First-principles data

| Compound | Symmetry | System | Theory | Remark | Density of states within about 0.4 eV of the Fermi level [states/eV per atom] |
|---|---|---|---|---|---|
| Sn₄S₅Te₂Se | Cm | iodine on the tellurium site (I_Te), x_I = 16.7% | DFT-r2SCAN | - | 0.120 |
| 1T-NiTe2 | P-3m1 | neutral Te vacancy, 27-atom cell | PBE+D3(BJ) | - | 0.565 |
| Ti₄In₂CN | P3̄m1 | neutral titanium vacancy (V_Ti) (next to 3 C), 32 atoms per supercell | DFT-PBEsol | - | 0.540 |
| Sn₄SiGe₅ | Imm2 | antimony on the tin site (Sb_Sn) (site 2 of 4), x_Sb = 12.5% | TPSS | - | 0.180 |
| platinum silicide Pt₂Si | I4/mmm | neutral platinum vacancy (V_Pt), 24 atoms per supercell | DFT-PBEsol | - | 0.310 |
| PtAuIn₄ intermetallic | R3̄m | - | DFT-PBEsol | - | 0.367 |
| IrPt3Si4 | Pm | - | BLYP | - | 0.230 |
| TiSi | Cmmm | - | DFT-PBE | - | 0.601 |
| CoNiSi4 | P4/nmm | - | DFT-PBEsol | doubtful | 0.198 |
| tantalum cobalt nickel silicide Ta₂CoNiSi₂ | R3m | neutral antisite nickel on the silicon sublattice (Ni_Si) (next to 3 Co and 1 Ni), 24 atoms per supercell | DFT-PBEsol | - | 0.158 |
| LuPd₃ intermetallic | Pm3̄m | titanium on the lutetium site (Ti_Lu), x_Ti = 12.5% | vdW-DF-cx | doubtful | 0.415 |
| strontium gallium hydride SrGa₂H₂ | P3̄m1 | neutral strontium vacancy (V_Sr), 30 atoms per supercell | r²SCAN+D4 | - | 0.140 |